| formula | space group | case | functional | remark | result |
|---|---|---|---|---|---|
| IrCuO4 | Cmmm | - | HISS | doubtful | lowest optical phonon at the zone centre (negative if imaginary) -848.3 cm⁻¹ |
| MgZrS2 | P63/mmc | same cell size and shape as MgZrSe2 | DFT (r2SCAN) | - | mean distance to the nearest neighbour 2.719 Å; mean distance from the S site to its 6 nearest neighbours 2.730 Å |
| Y2CoNi4Si3 | P-4m2 | at 4 GPa | DFT-PBEsol | - | lattice constant a 3.857 Å; lattice constant c 9.416 Å; density 6.587 g/cm³; mean distance to the nearest neighbour 2.406 Å; shortest distance from Si to its first shell of neighbours 2.260 Å; longest distance from Si to its first shell of neighbours 2.287 Å |
| Ce3Pt4Ge2Si2 | Immm | - | DFT-PBEsol | - | net moment 0.04 μB per atom |
| MoCr2Ge | Ama2 | biaxial ε_∥ = -3%, (010) plane | DFT (r2SCAN) | doubtful | energy relative to the unstrained cell 36.09 meV/atom |
| Au3Cu2 | R-3m | - | DFT (r2SCAN) | - | elastic constant C33 172.9 GPa; elastic constant C44 17.10 GPa; Poisson's ratio (Hill average) 0.428; longitudinal speed of sound in a polycrystal 3.408 km/s; transverse speed of sound in a polycrystal 1.208 km/s; elastic Debye temperature 164.1 K |
| Pd3Co | P63/mmc | biaxial ε_∥ = +0.75%, (0001) plane | DFT-PBEsol | - | volume 13.9 Å³ per atom |
| TiRhCu | Cmcm | - | MS-PBEl | - | density of states within about 0.2 eV of the Fermi level 0.408 states/eV per atom |
| Bi2Ge3S3Te3 | R3m | - | MS1 | - | density of states within about 0.4 eV of the Fermi level 0.261 states/eV per atom |
| CaPdBN | P4/nmm | - | DFT (r2SCAN) | - | energy of formation -1.06 eV per atom |
| ZrTiPd2Si2 | R3m | - | SevenNet-0+D3(BJ) (machine-learned potential) | without LO-TO splitting | top optical phonon 290 cm⁻¹ |
| Ba2Ca2AsBiS | I4mm | - | vdW-DF | doubtful: it includes the strain energy of another functional's geometry | energy of formation -1.52 eV per atom |